Calculated properties

- Hf2TaSi2 (P4/mbm): PET-OMat-S (machine-learned potential) bulk modulus 166 GPa
- MoYN$_{3}$ (Cmcm): DFT (PBEsol) bulk modulus 154 GPa